r²SCAN+U run on Ba₂NpO₅ (C2/c) finished: occupation n_5p per Ba atom = 5.9, occupied Ba 5p band centre relative to the VBM = -10.52 eV, occupation n_6d per Np atom = 1.7, occupied Np 6d band centre relative to the VBM = -2.79 eV, occupation n_5f per Np atom = 3.6, occupied Np 5f band centre relative to the VBM = -1.12 eV
r²SCAN run on LiAg₂AsO₄ (I4̄) finished: occupation n_2p per O atom = 5.1, occupied O 2p band centre relative to the VBM = -3.35 eV
r²SCAN run on NbFeP₂ (Pnma) finished: occupation n_4d per Nb atom = 4.4, occupied Nb 4d band centre relative to EF = -3.36 eV, occupation n_3d per Fe atom = 6.8, occupied Fe 3d band centre relative to EF = -2.81 eV, occupation n_3p per P atom = 3.6, occupied P 3p band centre relative to EF = -4.50 eV
r²SCAN+rVV10 run on Tl₂SrPaBr₈ (P2/m) finished: occupation n_4p per Br atom = 5.4, occupied Br 4p band centre relative to the VBM = -3.18 eV
r²SCAN run on Rh₃Ga₄ (R3̄m) finished: occupation n_4d per Rh atom = 8.4, occupied Rh 4d band centre relative to EF = -2.71 eV, occupation n_4s per Ga atom = 1.0, occupied Ga 4s band centre relative to EF = -7.30 eV, occupation n_4p per Ga atom = 2.0, occupied Ga 4p band centre relative to EF = -3.99 eV
r²SCAN run on MnNiRhZn (F4̄3m) finished: occupation n_3d per Mn atom = 5.6, occupied Mn 3d band centre relative to EF = -2.52 eV, occupation n_3d per Ni atom = 8.9, occupied Ni 3d band centre relative to EF = -1.76 eV, occupation n_4d per Rh atom = 8.7, occupied Rh 4d band centre relative to EF = -2.45 eV
r²SCAN run on La₂Pd₄Sn₃Sb (P4̄m2) finished: occupation n_5d per La atom = 2.0, occupied La 5d band centre relative to EF = -2.23 eV, occupation n_4f per La atom = 0.2, occupied La 4f band centre relative to EF = -1.69 eV, occupation n_4d per Pd atom = 9.3, occupied Pd 4d band centre relative to EF = -3.40 eV
r²SCAN+rVV10 run on CsIn₅Te₈ (C2/m) finished: occupation n_5p per Cs atom = 6.0, occupied Cs 5p band centre relative to the VBM = -8.90 eV, occupation n_5s per In atom = 1.1, occupied In 5s band centre relative to the VBM = -5.64 eV, occupation n_5p per In atom = 1.7, occupation n_5s per Te atom = 1.7
r²SCAN+rVV10 run on C₂H₂F₅N₃S (P2₁/c) finished: occupation n_2p per C atom = 2.8, occupied C 2p band centre relative to the VBM = -4.45 eV, occupation n_1s per H atom = 0.6, occupied H 1s band centre relative to the VBM = -6.93 eV, occupation n_2p per N atom = 3.3, occupied N 2p band centre relative to the VBM = -3.88 eV
r²SCAN run on Pa₂AsN₂ (P3̄m1) finished: occupation n_6d per Pa atom = 2.1, occupied Pa 6d band centre relative to EF = -4.20 eV, occupation n_5f per Pa atom = 1.6, occupied Pa 5f band centre relative to EF = -2.36 eV, occupation n_4s per As atom = 1.4, occupied As 4s band centre relative to EF = -10.70 eV
r²SCAN+rVV10 run on CsInH (R3̄m) finished: occupation n_1s per H atom = 1.3, occupied H 1s band centre relative to EF = -4.00 eV
r²SCAN run on BaPd₄Sn₂ (I4/mcm) finished: occupation n_5p per Ba atom = 6.0, occupied Ba 5p band centre relative to EF = -13.66 eV, occupation n_4d per Pd atom = 9.4, occupied Pd 4d band centre relative to EF = -2.93 eV, occupation n_5s per Sn atom = 1.5, occupied Sn 5s band centre relative to EF = -7.67 eV
r²SCAN run on CoPt₂ (I4/mmm) finished: occupation n_3d per Co atom = 7.6, occupied Co 3d band centre relative to EF = -2.88 eV, occupation n_5d per Pt atom = 9.0, occupied Pt 5d band centre relative to EF = -3.52 eV
r²SCAN+rVV10 run on C₁₄H₁₄Cl₂HgN₂O (P1̄) finished: occupation n_2p per N atom = 3.6, occupied N 2p band centre relative to the VBM = -4.80 eV, occupation n_1s per H atom = 0.7, occupied H 1s band centre relative to the VBM = -5.59 eV, occupation n_5d per Hg atom = 9.9, occupied Hg 5d band centre relative to the VBM = -5.71 eV
r²SCAN run on ZnV₂Te₂O₁₀ (P1̄) finished: occupation n_3d per Zn atom = 9.9, occupied Zn 3d band centre relative to the VBM = -4.48 eV, occupation n_3d per V atom = 2.9, occupied V 3d band centre relative to the VBM = -3.71 eV, occupation n_5s per Te atom = 1.4, occupied Te 5s band centre relative to the VBM = -8.11 eV
r²SCAN run on V₂Mn₃Ga (Cmmm) finished: occupation n_4p per Ga atom = 2.8, occupied Ga 4p band centre relative to EF = -3.39 eV